Computed values

- α-cristobalite SiO2(101) surface with 4.9 single silanol groups per nm², B atom (bonded to 3 F, and to O of the surface) of intact adsorbed BF3, adsorbed at a surface density of 0.61 × 10¹⁴ per cm²: r2SCAN ΔSCF on r2SCAN+rVV10 geometries (remark: not checked against measurements) B 1s CLS relative to B coordinated to 3 F in an isolated BF3 molecule -2.21 eV, B 1s CLS in the initial-state approximation, relative to B bonded to 3 F in an isolated BF3 molecule -0.61 eV, B 1s BE shift due to final-state effects, referenced to B with 3 bonded F neighbors in BF3 vapor -1.60 eV
- reaction Ru(acac)3(g) + 57/4 O2(g) → Ru(s) + 9 CO2(g) + 6 CO(g) + 21/2 H2O(g), acac: acetylacetonate: optB88-vdW//rev-vdW-DF2 (remark: this method missed its lab check, putting depositions too far uphill) electronic energy of reaction -51.75 eV, free energy of reaction, ΔGr, at 200 °C and a partial pressure of 1 bar for each gas -59.18 eV, free energy of reaction, ΔGr, at 300 °C and a partial pressure of 1 bar for each gas -60.67 eV, free energy of reaction, ΔGr, at 400 °C and a partial pressure of 1 bar for each gas -62.16 eV
- rearranged form of bare β-Ga2O3(010), after replacing 5.1 O per nm² by 2 Br each, removal of one surface atom as GaBr3(g), 1.37 nm² cell: r2SCAN+rVV10 (remark: not checked against measurements; a rebuilt layer, which a real surface needn't reach; an upper bound) ΔE_rem (minimum over sites found, any ligands supplied by the surface) 0.85 eV
- dangling bond of N3≡Si• type near the Si3N4 interface with both polar faces of Al0.25Ga0.75N, 5.1 Å into the amorphous Si3N4 from interface 2, the N face, (000-1), of Al0.25Ga0.75N against Si3N4, total charge 0, reaction: Si• + HF → Si-F + H: RPBE (remark: one path at one site in one model; a higher saddle may be missing; more than one step, with one saddle converged; not checked against measurements) activation energy for the reverse reaction, Ea,r 0.37 eV
- amorphous TiO2 with 4.1×10¹⁴ OH/cm², reaction HfCpCl3 → Hf(C5H5)Cl2* + Cl* (HfCpCl3 = trichloro(cyclopentadienyl)hafnium), lateral cell area: 1.46 nm²: rev-vdW-DF2//r2SCAN+rVV10 (remark: r2SCAN+rVV10 missed its lab check on barriers; one patch of a glass that a learned potential made; the saddle may be that of another motion) activation barrier relative to the adsorbed state 0.35 eV, ΔE‡ relative to the separated reactants -1.10 eV
- clean Ru(0001) compared with amorphous Ta2O5 with an OH density of 4.7 nm⁻², initial uptake of bis(acetylacetonato)dicarbonylruthenium with no inhibitor, precursor supplied at 10 Pa: transition-state theory on optB88-vdW//r2SCAN+rVV10 (no better than guessing on published processes) (remark: r2SCAN+rVV10 missed its lab check on sticking probabilities; first steps on ideal surfaces, not a film's selectivity; one patch of a glass that a learned potential made; the limits are for a further step that takes 1 s or no time; the slab has a lower form; this approach missed its lab check on selectivity; uptake on Ru(0001) may be too high; uptake on Ta2O5 may be too low) log10 uptake-rate ratio, Ru(0001) over Ta2O5, at 250 °C (lower bound) 0.0, upper estimate of log10 of the uptake rate on Ru(0001) relative to Ta2O5 at 250 °C 3.8
- (Sc, Li) co-doped rutile TiO2 (1 Ti-site Sc and 1 interstitial Li in 8 f.u.), lowest-energy config. found, stress = 0, SG P1, ideal rutile axes, a ≤ b: PBEsol (remark: the same calculation in PBEsol on the r2SCAN+rVV10 structure missed its lab check) electronic dielectric constant along a 6.18, clamped-ion permittivity along the b axis 6.40, high-frequency dielectric constant along c 7.52
- bare RuAl(110), surface Al atom (bonded to 6 Ru and 3 Al, and to Cl of the adsorbate; level with the adsorbate-free surface's top heavy atom) beside reacted SiHCl3 (split into Cl2Si (on Ru), H (on Ru) and Cl (on Al and Ru)), coverage 1.00 per nm²: PBEsol ΔSCF on r2SCAN+rVV10 geometries (remark: its lab check passed, but had no case like this; other products may be lower) XPS chemical shift of Al 2p3/2 from the substrate component 0.64 eV
- the reaction SiCl3OC(CH3)(CHC(CH3)(O))* → SiCl2OC(CH3)(CHC(CH3)(O))* + Cl* on Si-terminated MnP-type RhSi(011) (axes b < a < c): rev-vdW-DF2 (remark: this method missed its lab check) energy of the activated complex relative to the reactant in the gas phase -1.28 eV
- a-Si2N2O with NH2, OH and NH surface densities of 1.7, 3.4 and 3.4 nm⁻², reaction N-H* + Si3H8 → N-SiH2(SiH3)* + SiH4, lateral cell area: 1.18 nm²: ωB97M-V//r2SCAN+rVV10 (remark: not checked against measurements; its edge-sharing tetrahedra may be unusually reactive; one patch of a glass that a learned potential made; the slab has a lower form) reaction energy to the adsorbed products, relative to the separated reactants -0.91 eV, E(separated products) − E(separated reactants) -0.60 eV, E_des of the gaseous product 0.31 eV
- 4H-SiC (No. 186), lead substitutional on carbon, substitutional 2b site bonded to 4 Si, mean bond length at the site 1.88 Å, chemical-potential limit that minimises the formation energy, μ_Pb − μ_Pb(elemental) = 0 eV, μ_C − μ_C(elemental) = -0.59 eV: r2SCAN with HSE06 band edges (remark: not converged with the cell's size; not checked against measurements) formation energy E_f of the defect with charge +2 for a Fermi level at the top of the valence band 7.24 eV, formation energy E_f of the defect with charge +1 for a Fermi level at the top of the valence band 7.99 eV, formation energy E_f of the defect with charge 0 for a Fermi level at the top of the valence band 9.27 eV, formation energy for EF in the middle of the band gap 9.27 eV
- clean AlN(10-10) slab, surface Al atom (bonded to 3 N, and to Cl of the adsorbate; level with the adsorbate-free surface's top heavy atom; Al-N 1.79 to 1.92 Å, Al-adsorbate Cl 2.51 Å) beside reacted AlCl3 (split into AlCl2 (on Al and N) and Cl (on Al)), adsorbed at a surface density of 1.08 × 10¹⁴ per cm²: PBEsol ΔSCF on r2SCAN+rVV10 geometries (remark: its lab check passed, but had no case like this; its calibration, in a metal, may not carry over; other products may be lower) Al 2p3/2 core ionization energy (relative to the vacuum level of the surface with no adsorbate, calibrated using one experimental peak) 78.17 eV
- hydroxylated monoclinic HfO2(-111) surface (2.3 terminal OH/nm², 2.3 bridging OH/nm²), surface Hf atom (bonded to 7 O; 1.8 Å below the adsorbate-free surface's top heavy atom) beside reacted CF3COOH (split into C2F3O2 (on Hf) and H (on O)), adsorbed at a surface density of 0.76 × 10¹⁴ per cm²: r2SCAN+rVV10 (remark: other products may be lower) minimum bond distance r_min(Hf–O) 2.06 Å, maximum Hf–O bond length 2.27 Å
- V_O with added S near the a-HfO2/a-InGa3Zn2O8 interface, d_int = 0.2 Å (in a-HfO2, from interface #1): TASK (remark: one site in one model; a metastable level in HSE06; includes a wider rearrangement of the stack; its depth differs with its charge; the same calculation in HSE06 missed its lab check) thermodynamic transition level ε(+3/+2) relative to the valence band maximum of amorphous InGa3Zn2O8 1.01 eV
- bare W(110), tricarbonyl(trimethylenemethane)ruthenium adsorbed on a full inhibitor layer of trimethoxy(propyl)silane (bound by Si(nPr)(OMe)3 → SiC5H13O2* + CH2O* + ½ H2; 2.0 per nm²), less one molecule per cell,, 1.48 nm² cell: r2SCAN+rVV10 (remark: not checked against measurements; the adsorbed molecule has taken so much charge that it has all but reacted; the reference layer relaxed to a lower form) ΔE_ads for the molecularly adsorbed state (negative = stable) -4.55 eV
- HCOOH* → COOH* + H* on Mo(110) precovered with 2.7 CH2CHCH2/nm², simulation cell of 1.12 nm² in the surface plane: r2SCAN+rVV10//rev-vdW-DF2 (remark: not checked against measurements) reaction energy with each species adsorbed separately -0.87 eV
- amorphous InGaZnO4, O atom (bonded to 3 In and 1 Zn; 2.56 Å from the defect) at an O vacancy (charge 0; the missing O was bonded to 2 In and 2 Zn; nearest metals In at 1.4 Å, Zn at 1.8 Å, In at 2.4 Å, Zn at 2.8 Å and In at 3.8 Å): HSE06 on r2SCAN geometries (remark: such values missed their lab check; a learned potential made the glass) ¹⁷O quadrupole coupling constant (C_Q) 2.33 MHz
- amorphous mixed oxide of indium, gallium and zinc in the atomic proportions 2:1:2, Ga atom (neighbours O at 1.84, 1.87 and 1.87 Å; H at 1.57 Å; nearest metal In at 3.01 Å; 1.57 Å from the defect) at an O vacancy holding one H (charge +1; as H on metal; the missing O was bonded to 2 Ga and 1 Zn; nearest metals Ga at 1.8 Å, Zn at 2.1 Å, Ga at 2.3 Å, Zn at 2.9 Å and In at 3.2 Å): r2SCAN (remark: such values missed their lab check; a learned potential made the glass; the sign means little, as η is near 1) ⁷¹Ga quadrupolar coupling constant C_Q 12.8 MHz, quadrupolar asymmetry 0.98
- gas-phase dissociation SiMe2(OtBu)⁺ → SiMe2 + OtBu⁺ (rearranged): ωB97M-V//ωB97X-D3(BJ) (remark: not checked against measurements) E_diss at 0 K 3.90 eV
- polar orthorhombic HfO2 (space group 29) with cation-site Be at 6.25% and compensating O vacancies on 3.12% of the O sublattice, fully relaxed at zero stress, one Hf30Be2O62 special quasirandom structure, uniform switching path that exchanges the polar and spacer layers: PBEsol (remark: not checked against measurements; another path to the same state is lower) ferroelectric switching barrier 72.4 meV per formula unit
- ZrCl4/wurtzite ZnO(10-10) adsorption system, fluorinated surface with 11.9 fluorine atoms/nm², molecular adsorption, coverage 0.75 nm⁻²: ωB97M-V//r2SCAN+rVV10 (remark: not checked against measurements; the surface is metastable, as it has a lower form; at best metastable, as a reacted form is lower in r2SCAN+rVV10; a bond of the surface opens) E_ads (negative for stable adsorption) -2.42 eV
- gaseous SiF4(CO): PBE0-D3(BJ) total dipole moment 0.48 D, E(HOMO) -10.97 eV, theoretical H-L gap 10.06 eV, zero-point correction 48.3 kJ mol⁻¹, S°_298 385 J/(mol K), harmonic frequency of the strongest IR band 1027 1/cm
- O interstitial in amorphous Ga-Zn-O (Ga:Zn = 1:2), at a site where it rests at charge 0 as a peroxide ion, with O bonded to Zn at 1.97 Å, Zn at 2.04 Å, Zn at 2.20 Å, and O bonded to Zn at 2.01 Å, Ga at 2.20 Å, Zn at 2.50 Å: HSE06 (relaxed in HSE06) (remark: a learned potential made the glass; not checked against measurements, and a related check on crystals missed; one site in one model; includes a lasting rearrangement of the glass) effective electron correlation energy (U) -0.58 eV
- Kr + Ag system (two neutral atoms in free space), vs. Ecm, classical scattering on the repulsive part of V(r), lowest state found: scalar-relativistic CCSD(T) (remark: not checked against measurements; less sure, as one determinant describes the pair poorly) transport cross section at 1000 eV 1.72 Å², transport cross section at 3000 eV 0.894 Å²